First-principles data

Task: estimate the r²SCAN+rVV10 result for Hg2SnSiAs4 [I-4].
Answer: incompressibility 64 GPa